compound	symmetry	case	method	remark	result
rhombohedral RbTlBa<sub>2</sub>Cl<sub>6</sub>	R3	-	PBEsol	-	energy of formation -2.13 eV per atom
monoclinic Ga<sub>3</sub>Al<sub>2</sub>N<sub>4</sub>P	Cm	-	TASK	-	calculated band gap 1.40 eV
Pb2SrHf2O7	I4/mmm	-	PBEsol	-	lowest optical phonon at the zone centre (negative if imaginary) -96.38 cm⁻¹; mean electronic relative permittivity 5.988; long-wavelength refractive index (mean over directions) 2.447; birefringence (extraordinary less ordinary index) -0.042
triclinic PtS<sub>2</sub>Cl<sub>6</sub>	P-1	6 GPa	LAK	-	calculated smallest direct gap 2.059 eV
AlB2-type hafnium diboride	-	uniaxial strain ε = -1% along [1-100]	r2SCAN	-	density of states within about 0.2 eV of the Fermi level 0.089 states/eV per atom; energy relative to the unstrained cell 1.845 meV/atom; uniaxial stress, positive in tension -6.067 GPa
trigonal SrAg<sub>2</sub>Te<sub>2</sub>	P-3m1	-	LDA (VWN)	-	hole mass (harmonic mean over directions) 0.170 m_e
orthorhombic B<sub>3</sub>N<sub>2</sub>P	Imm2	-	PBEsol	-	energy of formation -0.63 eV per atom
tetragonal In<sub>3</sub>Ga<sub>5</sub>Sb<sub>8</sub>	I-4m2	-	LDA	-	bulk modulus 51 GPa
Nb5Hf	C2/m	-	PBEsol	-	volume 18.1 Å³ per atom
Sr2LaTaO6	R-3	-	SevenNet-0 (machine-learned potential)	-	volume 15.6 Å³ per atom
rhombohedral Au<sub>2</sub>Cu<sub>3</sub>	R-3m	-	HSE06	-	calculated band gap 0.00 eV
rhombohedral Zn<sub>6</sub>SeTe<sub>5</sub>	R3	-	r2SCAN	-	energy of formation -0.60 eV per atom
rhombohedral MgHg<sub>3</sub>S<sub>2</sub>Se<sub>2</sub>	R-3m	-	PBEsol	-	density of states within about 0.2 eV of the Fermi level 0.408 states/eV per atom
tetragonal LiRbNa<sub>2</sub>Se<sub>2</sub>	P4mm	-	PBEsol	without LO-TO splitting	top optical phonon 312 cm⁻¹
rhombohedral BaSrPtGa	R3m	-	r2SCAN	-	resistivity times mean free path, ρλ (in the basal plane) 15.04 10⁻¹⁶ Ω m²
tetragonal InSn	P4/mmm	4 GPa	PBEsol	-	volume 24.4 Å³ per atom
SnGeTe3	R-3	-	rVV10	without LO-TO splitting	top optical phonon 174 cm⁻¹
hexagonal Zr<sub>5</sub>Zn	P-62m	-	HSE06	-	density of states within about 0.2 eV of the Fermi level 0.478 states/eV per atom
orthorhombic In<sub>3</sub>AlSb<sub>3</sub>As	Pmm2	-	PBEsol	-	bulk modulus 48 GPa
monoclinic SnCdHgZnS<sub>4</sub>	Pm	-	r2SCAN	-	static permittivity 9.5
tetragonal Cs<sub>3</sub>Au<sub>2</sub>Cl	P4/mmm	-	PET-MAD-S 1.6 (machine-learned potential)	-	volume 37.5 Å³ per atom
trigonal strontium zinc oxide	P3<sub>1</sub>21	-	r2SCAN+D4	-	lowest optical phonon at the zone centre (negative if imaginary) 46.07 cm⁻¹; mean electronic relative permittivity 3.636; long-wavelength refractive index (mean over directions) 1.907; birefringence (extraordinary less ordinary index) 0.005
monoclinic VReSb<sub>4</sub>	Cm	-	PBEsol	-	lowest optical phonon at the zone centre (negative if imaginary) 91.37 cm⁻¹
rhombohedral molybdenum triboride	R-3m	+2.4% isotropic strain within the (0001) plane	HSE12s	-	lowest optical phonon at the zone centre (negative if imaginary) 254.1 cm⁻¹
tetragonal AgGaSnS<sub>4</sub>	I-4	-	PBEsol	-	energy of formation -0.46 eV per atom
hexagonal Hf<sub>3</sub>Co<sub>2</sub>In<sub>3</sub>	P-62m	-	r2SCAN	-	density 11.30 g/cm³; mean distance to the nearest neighbour 2.746 Å; lattice constant a 7.222 Å; lattice constant c 3.245 Å; mean distance from the Hf site to its 12 nearest neighbours 2.970 Å
rhombohedral LuRhF<sub>6</sub>	R-3	-	HSE06	-	energy of formation -3.02 eV per atom
rhombohedral La<sub>2</sub>AgAu	R3m	-	r2SCAN	-	density 7.872 g/cm³; mean distance to the nearest neighbour 3.129 Å; lattice constant a 4.263 Å; lattice constant c 23.43 Å; mean distance from the Ag site to its 6 nearest neighbours 3.156 Å
ZrNiAgAl	P-3m1	-	EAM (force field)	-	elastic constant C44 26.58 GPa; Poisson's ratio (Hill average) 0.445; longitudinal speed of sound in a polycrystal 3.959 km/s; transverse speed of sound in a polycrystal 1.250 km/s; elastic Debye temperature 163.0 K
monoclinic vanadium tetraphosphide	C2/m	-	HISS	-	density of states within about 0.2 eV of the Fermi level 0.204 states/eV per atom
trigonal SrLaPt<sub>2</sub>Zn<sub>2</sub>	P-3m1	-	r2SCAN	without LO-TO splitting	top optical phonon 188 cm⁻¹
CGe5Si2	P3m1	-	r2SCAN	-	density 4.615 g/cm³; mean distance to the nearest neighbour 2.250 Å; lattice constant a 3.791 Å; lattice constant c 12.47 Å; mean distance from the C site to its 4 nearest neighbours 2.196 Å